When Sc2Rh3Zn [P-3m1] is calculated with DFT-r2SCAN, the nearest-neighbour bond length d(Sc–Rh) is 2.61 Å and the nearest-neighbour bond length d(Rh–Zn) is 2.68 Å.
We ran DFT-r2SCAN on Ca2NiPd3Sb4 [P-4m2] and found that its absorptive part of the interband relative permittivity at 0.5 eV is 98, its absorptive part of the interband relative permittivity at 0.75 eV is 41, its absorptive part of the interband relative permittivity at 1 eV is 29, its absorptive part of the interband relative permittivity at 1.25 eV is 18, its absorptive part of the interband relative permittivity at 1.5 eV is 12 and its absorptive part of the interband relative permittivity at 2 eV is 7.3.
When LiAcPt2Sn2 [P-3m1, No. 164] is calculated with DFT-r2SCAN, the calculated band gap is 0.00 eV.
When Rb2MgMnH6 [P-3m1, No. 164] is calculated with DFT-HSE06, the calculated minimum direct band gap is 2.73 eV.
When Sr2Zn4AlSi3 [P-4m2, No. 115] is calculated with DFT-r2SCAN, the rigidity modulus is 43.9 GPa, the elastic modulus is 109 GPa, the Poisson's ratio is 0.24, the crystal density is 4.73 g/cm³, the bulk modulus under hydrostatic loading is 69.4 GPa and the universal elastic anisotropy (AU) is 0.06.
When brownmillerite-type Sr2MnGaO5 is calculated with DFT-HSE06, the calculated minimum direct band gap is 3.01 eV.
We ran DFT-r2SCAN on Sc2ZrCo5B2 [P4/mbm, No. 127] and found that its net magnetic moment μ is 0.03 μ_B/atom.
We ran DFT-r2SCAN on Ti4Ir3Pd [Pmma, No. 51] and found that its absorptive part of the interband relative permittivity at 0.5 eV is 94, its absorptive part of the interband relative permittivity at 0.75 eV is 58, its absorptive part of the interband relative permittivity at 1 eV is 40, its absorptive part of the interband relative permittivity at 1.25 eV is 26, its absorptive part of the interband relative permittivity at 1.5 eV is 24 and its absorptive part of the interband relative permittivity at 2 eV is 22.